r²SCAN+rVV10 run on Au2VSb (space group P21/m) finished: net magnetic moment = 0.00 μB per atom
r²SCAN run on NaCaY2Mn2Zr2O12 (space group Cc) finished: net magnetic moment = 0.35 μB per atom
HSE run on Li3FeN2 (lithium iron nitride) (space group Ibam) finished: net magnetic moment = 0.00 μB per atom
r²SCAN run on V2W2O9 (vanadium tungsten oxide) (space group R-3c) (remark: the magnetic order is undecided) finished: net magnetic moment = 0.31 μB per atom
r²SCAN+rVV10 run on GdBi3O6 (gadolinium bismuth oxide) (space group Pnna) (remark: the magnetic order is undecided) finished: net magnetic moment = 0.00 μB per atom
r²SCAN+U run on Na3Li3Cu5F21 (space group P321) finished: net magnetic moment = 0.00 μB per atom
r²SCAN+rVV10 run on HgReCl6 (mercury rhenium chloride) (space group P-31c) finished: net magnetic moment = 0.00 μB per atom
r²SCAN+rVV10 run on CdAlSbSe (space group Pmn21) finished: net magnetic moment = 0.00 μB per atom
r²SCAN run on TcAg2Zn (space group P2/m) finished: net magnetic moment = 0.00 μB per atom
rev-vdW-DF2 run on HfSnSe3 (hafnium tin selenide) (space group R3m) finished: net magnetic moment = 0.00 μB per atom
r²SCAN+rVV10 run on NiSi2S5 (space group I212121) finished: net magnetic moment = 0.00 μB per atom
r²SCAN run on intermetallic LaCu2Au4 (space group P21/c) finished: net magnetic moment = 0.00 μB per atom
r²SCAN run on Cr3SiTe3 (space group Cm) finished: net magnetic moment = 0.45 μB per atom
GGA-PBEsol run on intermetallic MgZrFe4 (space group F-43m) finished: net magnetic moment = 0.92 μB per atom
r²SCAN+U run on HoCdMnScO6 (space group R3) (remark: 4f moments left out; the magnetic order is undecided) finished: net magnetic moment = 0.30 μB per atom
r²SCAN run on Li2Se (lithium selenide) (space group I41md) finished: net magnetic moment = 0.00 μB per atom